Simulation summary

Task: estimate the r2SCAN+rVV10 result for orthorhombic AlKCs2As2 [No. 72].
Answer: hole mass (along c) 0.66 m_e, hole mass (along a) 0.91 m_e and hole mass (along b) 6.9 m_e

Q: What does DFT (r2SCAN) give for rhombohedral HfNp3Na3S8 [No. 166]?
A: The hole mass (in the ab plane) is 0.80 m_e.

Q: What does r2SCAN+rVV10 give for monoclinic Al2Se3 (aluminum selenide) [No. 14]?
A: The hole mass (normal to the bc plane) is 1.2 m_e, the hole mass (along b) is 15 m_e and the hole mass (along c) is 25 m_e.

Task: estimate the r2SCAN+U result for monoclinic MgGe2VO6 [No. 14].
Answer: hole mass (along b) 29 m_e

Task: estimate the r2SCAN+rVV10 result for C15H11NS [Cmc21].
Answer: hole mass (along b) 1.6 m_e, hole mass (along c) 1.8 m_e and hole mass (along a) 5.2 m_e

Task: estimate the r2SCAN+U result for monoclinic VSnSr2O6 [No. 14].
Answer: hole mass (at 14° from the normal to the bc plane) 7.9 m_e, hole mass (along b) 8.0 m_e and hole mass (at 14° from c) 15 m_e

Q: What does r2SCAN+rVV10 give for monoclinic TbCeRb2Se4 [No. 10]?
A: The hole mass (along b) is 26 m_e.

Q: What does r2SCAN+rVV10 give for triclinic Ag2CePbBr8 [No. 2]?
A: The hole mass (at 13° from [11−1]) is 1.1 m_e, the hole mass (at 12° from [111]) is 2.8 m_e and the hole mass (at 14° from [1−10]) is 33 m_e.

Q: What does r2SCAN+U give for monoclinic RuCrAcO6 [No. 5]?
A: The hole mass (along a) is 1.6 m_e, the hole mass (along b) is 2.7 m_e and the hole mass (normal to the ab plane) is 4.4 m_e.

Q: What does DFT (r2SCAN) give for monoclinic Be2ZnTe3 [No. 9]?
A: The hole mass (at 9° from the normal to the ab plane) is 0.35 m_e, the hole mass (at 9° from a) is 0.52 m_e and the hole mass (along b) is 0.64 m_e.

Q: What does r2SCAN+U give for monoclinic CrMgP2O7 [No. 5]?
A: The hole mass (at 13° from [10−1]) is 7.0 m_e and the hole mass (along b) is 17 m_e.

Q: What does r2SCAN+rVV10 give for monoclinic CaKI2Br [No. 11]?
A: The hole mass (at 3° from [10−1]) is 1.1 m_e, the hole mass (along b) is 2.8 m_e and the hole mass (at 5° from [101]) is 5.7 m_e.

Task: estimate the DFT (r2SCAN) result for monoclinic Cu2AgTeO6 [No. 15].
Answer: hole mass (at 13° from [10−1]) 3.1 m_e, hole mass (at 13° from [101]) 5.1 m_e and hole mass (along b) 18 m_e

Q: What does r2SCAN+rVV10 give for monoclinic NpIn2PbCl8 [No. 10]?
A: The hole mass (at 7° from [101]) is 0.97 m_e, the hole mass (along b) is 6.0 m_e and the hole mass (at 22° from [10−1]) is 7.7 m_e.

Task: estimate the r2SCAN+rVV10 result for PtSnS4 [P2/m].
Answer: hole mass (at 4° from c) 0.41 m_e, hole mass (along b) 2.4 m_e and hole mass (at 4° from the normal to the bc plane) 3.1 m_e

Q: What does DFT (r2SCAN) give for NaAsO3NH3 [P63]?
A: The hole mass (in the ab plane) is 19 m_e and the hole mass (along c) is 35 m_e.